{"formula": "tetragonal Sr5Se4S", "sg": "I4/mmm, tetragonal", "xc": "r²SCAN+rVV10", "average on-site harmonic force constant for strontium [N/m]": 79, "average on-site harmonic force constant for selenium [N/m]": 79, "average on-site harmonic force constant for sulfur [N/m]": 66}
{"formula": "orthorhombic Zn2InPN4", "sg": "Pmn21, orthorhombic", "case": "p-type carriers", "xc": "r²SCAN with spin–orbit coupling", "Seebeck coefficient at 600 K and a carrier concentration of 1e+18 cm⁻³ [μV K⁻¹]": 684, "Seebeck coefficient at 600 K and a carrier concentration of 1e+19 cm⁻³ [μV K⁻¹]": 486, "Seebeck coefficient at 600 K and a carrier concentration of 1e+20 cm⁻³ [μV K⁻¹]": 290, "Seebeck coefficient at 600 K and a carrier concentration of 1e+21 cm⁻³ [μV K⁻¹]": 110}
{"formula": "CdCON2H4Cl2", "sg": "P-1", "case": "holes", "xc": "HSE06 with spin–orbit coupling", "remark": "The holes are so heavy that they may hop rather than move in bands, which the calculation assumes", "Seebeck coefficient at 600 K and a carrier concentration of 1e+18 cm⁻³ [μV K⁻¹]": 815, "Seebeck coefficient at 600 K and a carrier concentration of 1e+19 cm⁻³ [μV K⁻¹]": 616, "Seebeck coefficient at 600 K and a carrier concentration of 1e+20 cm⁻³ [μV K⁻¹]": 418, "Seebeck coefficient at 600 K and a carrier concentration of 1e+21 cm⁻³ [μV K⁻¹]": 218}
{"formula": "monoclinic Ag2HgSiTeS3", "sg": "Cm, monoclinic", "case": "p-type carriers", "xc": "HSE06 with spin–orbit coupling", "maximum PF/τ at 300 K [×10¹⁰ W/(m K² s)]": 10, "maximum PF/τ at 600 K [×10¹⁰ W/(m K² s)]": 26, "maximum PF/τ at 900 K [×10¹⁰ W/(m K² s)]": 38}